At the PBEsol level, trigonal ClO6PtRb in No. 149 (+1% axial strain in the [0001] direction) shows a lowest optical phonon at the zone centre (negative if imaginary) of 61.93 cm⁻¹, a mean electronic relative permittivity of 4.957, a long-wavelength refractive index (mean over directions) of 2.226 and a birefringence (extraordinary less ordinary index) of -0.850.
According to r2SCAN, trigonal AlGa2NP2 in No. 156 (under biaxial strain of +3% in the (0001) plane) has a lowest optical phonon at the zone centre (negative if imaginary) of 73.96 cm⁻¹.
At the r2SCAN level, Ga6AlAsSb6 in Imm2 shows a lowest optical phonon at the zone centre (negative if imaginary) of 41.01 cm⁻¹.
According to SevenNet-l3i5+D3(BJ) (machine-learned potential), chalcopyrite magnesium silicon arsenide (under biaxial strain of -1.5% in the (001) plane) has a lowest optical phonon at the zone centre (negative if imaginary) of 61.44 cm⁻¹.
At the PBEsol level, rhombohedral magnesium calcium oxide MgCaO2 in No. 166 shows a lowest optical phonon at the zone centre (negative if imaginary) of 208.0 cm⁻¹, a mean electronic relative permittivity of 3.684, a long-wavelength refractive index (mean over directions) of 1.919 and a birefringence (extraordinary less ordinary index) of -0.005.
At the HSE06+D3(BJ) level, monoclinic Al2S3 (aluminum sulfide) in No. 12 ((001)-plane biaxial strain: -3%, cell clamped out of plane) shows a lowest optical phonon at the zone centre (negative if imaginary) of 27.38 cm⁻¹.
At the rev-vdW-DF2 level, Ti2ZrC in C2/m shows a lowest optical phonon at the zone centre (negative if imaginary) of 22.92 cm⁻¹.
At the SG4 level, omega-phase titanium (-1.2% axial strain in the [1-100] direction) shows a lowest optical phonon at the zone centre (negative if imaginary) of 137.6 cm⁻¹.
According to SevenNet-0 (machine-learned potential), hexagonal hafnium titanium nitride Hf2TiN in No. 194 has a lowest optical phonon at the zone centre (negative if imaginary) of 24.41 cm⁻¹.
At the BEEF-vdW level, Zn2Ga2S5 in P-3m1 shows a lowest optical phonon at the zone centre (negative if imaginary) of -111.0 cm⁻¹.
According to MACE-MPA-0 (machine-learned potential), cubic Rh2CuAl intermetallic in No. 225 has a lowest optical phonon at the zone centre (negative if imaginary) of 163.7 cm⁻¹.
At the r2SCAN+D4 level, SrCdS2O8 in R-3 (on the lattice of SrMgS2O8) shows a lowest optical phonon at the zone centre (negative if imaginary) of 98.16 cm⁻¹, a mean electronic relative permittivity of 2.907, a long-wavelength refractive index (mean over directions) of 1.705 and a birefringence (extraordinary less ordinary index) of -0.012.
At the PBEsol level, orthorhombic radium barium oxide Ra3BaO4 in No. 65 (using the Ra3SrO4 cell parameters) shows a lowest optical phonon at the zone centre (negative if imaginary) of -43.31 cm⁻¹, a mean electronic relative permittivity of 4.383 and a long-wavelength refractive index (mean over directions) of 2.094.
At the PBEsol level, rhombohedral Ba4HIN2 in No. 166 shows a lowest optical phonon at the zone centre (negative if imaginary) of 21.48 cm⁻¹.
According to r2SCAN, cubic Mn2CoSn intermetallic in No. 216 (+2.4% axial strain in the [111] direction) has a lowest optical phonon at the zone centre (negative if imaginary) of 122.3 cm⁻¹.
At the rVV10 level, tetragonal PH4Br (phosphonium bromide) in No. 129 ([100]–[001] shear strain: +1.5%) shows a lowest optical phonon at the zone centre (negative if imaginary) of 60.22 cm⁻¹.